| compound | symmetry | case | functional | remark | result |
|---|---|---|---|---|---|
| hcp Hf(0001) surface | P6<sub>3</sub>/mmc | 22.7 Å film | GGA-PBE | - | mean distance to the closest neighbouring atom 3.063 Å; distance between the top and bottom atomic planes of the slab 20.01 Å; shortest interatomic contact 2.999 Å |
| rock-salt TaC | - | neutral carbon self-interstitial (C<sub>i</sub>), 32-atom cell, C-rich | GGA-PBE | doubtful: it includes the strain energy of another functional's geometry | defect formation energy 5.81 eV |
| orthorhombic SnSi<sub>3</sub>(100) surface | Pmma | 7.9 Å film, hydrogen-capped | r²SCAN | doubtful: it includes the strain energy of another functional's geometry | surface formation energy with respect to the bulk and H<sub>2</sub> molecules 0.100 J m-2 |
| orthorhombic NbWMo<sub>2</sub>S<sub>8</sub> | Pmm2 | neutral niobium on the molybdenum site (Nb<sub>Mo</sub>) (site 1 of 2), 24-atom cell, from the pure elements | r2SCAN+rVV10 | doubtful: it includes the strain energy of another functional's geometry | defect formation energy -0.35 eV |
| tetragonal BaFe<sub>2</sub>PbO<sub>6</sub> | P4/mmm | fluorine-on-oxygen substitution (F<sub>O</sub>) (6-fold site), 16.7% F | HSE | - | cell spin magnetic moment 8.999 μB; max. atomic spin moment m<sub>s</sub> 3.946 μB |
| InAlNSb | R3m | (11-20) surface, 5.8 Å film | LDA | - | density of electronic states g(E) within roughly 0.2 eV on either side of the Fermi level 0.165 states/eV per atom |
| monoclinic ZrSnSSe<sub>3</sub> | Cm | - | PBE+D3(BJ) | - | enthalpy of formation -0.90 eV/atom |
| hexagonal BaFe<sub>2</sub>Al<sub>9</sub> | P6/mmm | - | GGA-PBE | doubtful | density of electronic states g(E) within roughly 0.4 eV on either side of the Fermi level 0.522 states/eV per atom |
| In3Ga2AlP6 | P3m1 | neutral Ga vacancy (site 1 of 2), 36-atom cell, from the pure elements | PBE+D4 | doubtful: it includes the strain energy of another functional's geometry | defect formation energy 4.58 eV |
| 2H-WSSe | P63mc | sheet, 3 layers | LDA | doubtful | E<sub>vac</sub> − E<sub>CBM</sub> 5.55 eV |
| rhombohedral In<sub>2</sub>PSb(11-20) surface | R-3m | 6.0 Å film | PBE+D4 | doubtful: it includes the strain energy of another functional's geometry | surface formation energy 0.77 J m-2 |
| monoclinic PdSeS(001) surface | P2<sub>1</sub>/c | 5.7 Å film | GGA-PBEsol | - | mean distance to the closest neighbouring atom 2.258 Å; distance between the top and bottom atomic planes of the slab 3.782 Å; shortest interatomic contact 2.001 Å |
| LaNiBN | P4/nmm | (001) surface, 14.9 Å film | r²SCAN | - | E<sub>vac</sub> − E<sub>F</sub> 2.17 eV |
| trigonal Cd<sub>2</sub>HgSeTe<sub>2</sub>(11-20) surface | P3m1 | 9.0 Å film | HSEsol | - | calculated smallest direct gap 1.749 eV |
| rhombohedral Ge<sub>3</sub>Si | R3m | antimony-on-germanium substitution (Sb<sub>Ge</sub>) (next to 4 Ge), 1 in 48 | r²SCAN | doubtful | substitution energy E<sub>sub</sub> 0.94 eV |
| trigonal In<sub>2</sub>Ga<sub>2</sub>SSe<sub>3</sub> | P3m1 | germanium-on-gallium substitution (Ge<sub>Ga</sub>) (next to 1 In and 3 Se), under +1% of biaxial strain in the (0001) plane (on the ordered crystal's own axes), 1 in 8 | PBE+D3(BJ) | - | substitution energy E<sub>sub</sub> 1.31 eV |